Computed values

Within HISS + transition-state theory with a kT/h prefactor, a near-interface Si dangling bond with three O back-bonds at SiO2/Si-strained Si0.75Ge0.25(001) (3.6 Å into the amorphous SiO2 from interface 2, total charge 0, reaction: Si-H + H2O → Si-OH + H2) (remark: one path at one site in one model; an end point may not be fully relaxed; the products have a lower arrangement; not checked against measurements) is found to have a log10 of the zero-point-corrected reverse rate per second (at 125 °C) of -14.1 and a log10 of the zero-point-corrected reverse rate per second (at 400 °C) of -2.9.

an N-Si2Al dangling bond near the polar Al0.25Ga0.75N/Si3N4 interfaces (1.1 Å into the amorphous Si3N4 from interface 1, the metal face, (0001), of Al0.25Ga0.75N against Si3N4) was studied in HISS (remark: one site in one model; shallow levels aren't counted; the carrier is trapped on other atoms nearby), where its stable charge with the Fermi level at the VBM of Al0.25Ga0.75N equals 0.00 e and its stable charge with the Fermi level at the CBM of Al0.25Ga0.75N equals -1 e.

A surface Hf atom (bonded to 6 O, and to C of the adsorbate; 0.8 Å below the adsorbate-free surface's top heavy atom) beside intact adsorbed AlEt3 on clean m-HfO2(-111) (adsorption density 0.76 nm⁻²) was studied in PBEsol ΔSCF on r2SCAN+rVV10 geometries (remark: its lab check passed, but had no case like this; less sure for a transition metal in a compound), where its core-level Hf 4f7/2 binding-energy shift (relative to the substrate's own line) equals 0.02 eV.

Within r2SCAN, a freestanding 1.07 nm (111) film of cubic NiAl (nickel monoaluminide) in Pm-3m (thickness 13 atomic layers, two Al-terminated surfaces, plus an ordered top-side H adlayer, areal density 7.1 at./nm², T = 300 K, I ∥ [10-1], resolved by atomic-sphere weights) is found to have a share of the ballistic conductance (on the adsorbed H) of 0.5 %, a share of the ballistic conductance (layer 1 from the top, Al) of 2.5 %, a share of the ballistic conductance (layer 2 from the top, Ni) of 13.6 %, a share of the ballistic conductance (layer 3 from the top, Al) of 1.8 %, a share of the ballistic conductance (layer 4 from the top, Ni) of 15.7 % and a share of the ballistic conductance (layer 5 from the top, Al) of 1.2 %.

Within HSE06 on r2SCAN+rVV10 geometries, polar orthorhombic ZrO2 (space group 29) with cation-site Zn at 3.12% and compensating O vacancies on 1.56% of the O sublattice (fully relaxed, one Zr31ZnO63 SQS, uniform switching through the tetragonal P4_2/nmc structure) is found to have a theoretical band gap (at the transition state) of 5.32 eV.

vanadium occupying one W lattice site in 2H-WS2 (free-standing monolayer, εxx = εyy = +4%) was studied in rev-vdW-DF2 (remark: depends on the cell's size; such values missed their lab check), where its transition level above valence band (+1/0) equals -0.27 eV, its transition level below conduction band (+1/0) equals 1.28 eV and its transition level relative to the vacuum level (+1/0) equals -6.01 eV.

Within PBEsol ΔSCF on r2SCAN+rVV10 geometries, a C atom (bonded to H, 2 C and Ti; one of 10 alike) of gaseous dichlorobis(cyclopentadienyl)titanium (TiCp2Cl2) (isolated molecule) is found to have a core-level C 1s binding energy (from the vacuum level, calibrated to one measured line) of 290.60 eV and a core-level C 1s binding-energy shift (relative to C bonded to 4 H in gaseous CH4) of -0.24 eV.

Within ωB97M-V//r2SCAN+rVV10, GeH4 adsorbed on a bare anatase TiO2(101) slab (intact molecule, surface coverage 0.86 nm^-2) (remark: not checked against measurements) is found to have an adsorption energy (negative if bound) of -0.36 eV.

Substitutional S on the Ru site at a prismatic ⟨a⟩ edge dislocation in hexagonal Ru (ruthenium) in P63/mmc (Burgers vector b = 1/3⟨11-20⟩, dislocation line ∥ [0001], glide plane (1-100), defect spacing along the line 8.5 Å) was studied in r2SCAN on PBEsol geometries (remark: this method missed its lab check in other metals), where its binding energy to the dislocation (positive if they attract) equals 2.84 eV.

CH3C(ads) → CH2C(ads) + H(ads) on Al-terminated θ-phase CuAl2(001) was studied in rev-vdW-DF2 (remark: this method missed its lab check; the surface itself rearranges), where its activation barrier from the adsorbed reactant equals 1.32 eV.

Within r2SCAN, the (11-20) inversion domain boundary with the IDB* structure in hexagonal CdS (cadmium sulfide) in P63mc is found to have an expansion normal to the fault of 0.118 Å.

Within PBEsol, the band of the bend of GeH bonded to three Si (2 modes per cell) at the reacting site after the step H* + H* → H2(g) (with one atom from each of two neighbouring top atoms that aren't dimerised (SiH-H and GeH-H); each site atom also has an outer H) on Si(001)-(2×1) surface covered with adsorbed hydrogen (A_cell = 2.4 nm²) (remark: not checked against measurements; the product may have lower forms) is found to have an infrared intensity (per cell, field normal to the surface) of 0.1 km/mol.